| Crystal | System | Functional | Remark | Result |
|---|---|---|---|---|
| vacancy-compensated monoclinic P21/c HfO₂ (12.5 cation% Al, 3.12% of O sites vacant) with the dopants in successively filled adjacent cation layers perpendicular to [010] of the polar phase | Hf₂₈Al₄O₆₂ supercell, cell shape and volume relaxed to zero stress | r2SCAN+rVV10 | - | mean Born effective charge of Al 3.23 e; mean Born effective charge of Hf 5.02 e; mean Born effective charge of O -2.48 e |
| vacancy-compensated Al-doped ZrO₂ (monoclinic, P21/c) with 6.25% Al on cation sites and 1.56% vacancies on O sites | -3% biaxial strain relative to the polar phase's (001) plane, lowest-energy orientation for this phase, one Zr₃₀Al₂O₆₃ SQS cell | r2SCAN+rVV10 | - | mean Born effective charge of Al 3.36 e; mean Born effective charge of Zr 5.26 e; mean Born effective charge of O -2.61 e |
| wurtzite Al₀.₆₇Sc₀.₃₃N doped with 2.08% In on the cation sites | zero pressure, one Al₃₁Sc₁₆InN₄₈ SQS | r2SCAN+rVV10 | - | mean Born effective charge of Al (perpendicular to c) 2.64 e; mean Born effective charge of Al (along c) 2.76 e; mean Born effective charge of Sc (perpendicular to c) 3.00 e; mean Born effective charge of Sc (along c) 3.25 e; mean Born effective charge of In (perpendicular to c) 2.67 e; mean Born effective charge of In (along c) 2.82 e |
| AlN (wurtzite), Mg content 8.33% and Hf content 8.33% of cation sites | zero pressure, one Al₄₀Mg₄Hf₄N₄₈ SQS | r2SCAN+rVV10 | - | mean Born effective charge of Al (perpendicular to c) 2.56 e; mean Born effective charge of Al (along c) 2.72 e; mean Born effective charge of Mg (perpendicular to c) 1.83 e; mean Born effective charge of Mg (along c) 2.05 e; mean Born effective charge of Hf (perpendicular to c) 3.51 e; mean Born effective charge of Hf (along c) 4.02 e |
| tetragonal (P42/nmc) Hf0.5Zr0.5O2 with Al on 12.5% of the cation sites and F on 6.25% of the anion sites | stress-free, one quasi-random Hf14Zr14Al4O60F4 cell | r2SCAN+rVV10 | the tetragonal cell is distorted, and is tetragonal only on average | mean Born effective charge of Al 3.31 e; mean Born effective charge of Hf 5.16 e; mean Born effective charge of Zr 5.22 e; mean Born effective charge of O -2.55 e; mean Born effective charge of F -1.46 e |
| AlN (wurtzite), Ca content 16.7% and Zr content 16.7% of cation sites | film orientation (0001), -1% biaxial strain, Al₃₂Ca₈Zr₈N₄₈ simulation cell, one quasi-random structure | r2SCAN+rVV10 | - | mean Born effective charge of Al (perpendicular to c) 2.63 e; mean Born effective charge of Al (along c) 2.73 e; mean Born effective charge of Ca (perpendicular to c) 2.20 e; mean Born effective charge of Ca (along c) 2.24 e; mean Born effective charge of Zr (perpendicular to c) 3.80 e; mean Born effective charge of Zr (along c) 3.99 e |
| wurtzite Al₀.₆₇Sc₀.₃₃N with Ti on 2.08% of the cation sites and C on 2.08% of the anion sites | zero pressure, one Al₃₁Sc₁₆TiCN₄₇ SQS | r2SCAN+rVV10 | - | mean Born effective charge of Al (perpendicular to c) 2.66 e; mean Born effective charge of Al (along c) 2.79 e; mean Born effective charge of Sc (perpendicular to c) 3.00 e; mean Born effective charge of Sc (along c) 3.26 e; mean Born effective charge of Ti (perpendicular to c) 3.15 e; mean Born effective charge of Ti (along c) 2.88 e |
| wurtzite AlN with Sc on 33.3% of the cation sites | (0001) film at +2% biaxial strain, one quasi-random Al32Sc16N48 cell | r2SCAN+rVV10 | - | mean Born effective charge of Al (perpendicular to c) 2.64 e; mean Born effective charge of Al (along c) 2.82 e; mean Born effective charge of Sc (perpendicular to c) 2.98 e; mean Born effective charge of Sc (along c) 3.33 e; mean Born effective charge of N (perpendicular to c) -2.76 e; mean Born effective charge of N (along c) -2.99 e |
| wurtzite Al₀.₇₅Sc₀.₂₅N doped with 8.33% Ga on the cation sites | film orientation (0001), +1% biaxial strain, Al₃₂Sc₁₂Ga₄N₄₈ simulation cell, one quasi-random structure | r2SCAN+rVV10 | - | mean Born effective charge of Al (perpendicular to c) 2.62 e; mean Born effective charge of Al (along c) 2.75 e; mean Born effective charge of Ga (perpendicular to c) 2.66 e; mean Born effective charge of Ga (along c) 2.78 e; mean Born effective charge of Sc (perpendicular to c) 2.98 e; mean Born effective charge of Sc (along c) 3.29 e |
| AlN (wurtzite), B content 8.33% and Y content 8.33% of cation sites | zero pressure, one Al₄₀B₄Y₄N₄₈ SQS | r2SCAN+rVV10 | - | mean Born effective charge of Al (perpendicular to c) 2.57 e; mean Born effective charge of Al (along c) 2.74 e; mean Born effective charge of B (perpendicular to c) 2.31 e; mean Born effective charge of B (along c) 2.42 e; mean Born effective charge of Y (perpendicular to c) 3.26 e; mean Born effective charge of Y (along c) 3.26 e |
| wurtzite Al0.75Sc0.25N with Si on 6.25% of the cation sites and compensating vacancies on 2.08% of the cation sites | (0001) film at 0% biaxial strain, one quasi-random Al32Sc12Si3N48 cell | r2SCAN+rVV10 | - | mean Born effective charge of Al (perpendicular to c) 2.62 e; mean Born effective charge of Al (along c) 2.73 e; mean Born effective charge of Sc (perpendicular to c) 3.00 e; mean Born effective charge of Sc (along c) 3.29 e; mean Born effective charge of Si (perpendicular to c) 3.20 e; mean Born effective charge of Si (along c) 3.39 e |
| cation–anion codoped Pca2₁ HfO₂ (Al on 3.12% of cation sites, F on 1.56% of anion sites) | zero pressure, one Hf₃₁AlO₆₃F SQS | r2SCAN+rVV10 | - | mean Born effective charge of Al 3.41 e; mean Born effective charge of Hf 5.18 e; mean Born effective charge of O -2.58 e; mean Born effective charge of F -1.49 e |